DFT results

rock-salt silver chloride [Fm-3m], (001) slab, 16.3 Å film by r²SCAN => E_vac − E_CBM 4.01 eV; vs lab value: AgCl (Fm-3m): electron affinity 3 eV